Simulation summary

crystal	space group	theory	Rashba character of the spin texture around the conduction band minimum in HSE06 [%]
SrCaAl2Si2N6	P1	HSE06 with spin-orbit coupling	0.00